Formula & Theory & E_v(film) - E_v(substrate) [eV] & E_c(film) - E_c(substrate) [eV] \\
\hline
hexagonal BeO(10-10)/monoclinic BiVO4(11-1) & r²SCAN+rVV10 with HSE06 band edges & -0.952 & 5.50 \\